formula & symmetry & theory & result \\
\hline
LaOS & C2/m & DFT-r2SCAN & theoretical Kane parameter E$_{p}$ for the transition across the lowest direct bandgap 0.05 eV \\
LaCu$_{2}$Al$_{3}$ & P6/mmm & DFT-PBEsol & electrical resistivity of a square nanowire 8 nm wide at room temperature 33.5 μΩ-cm \\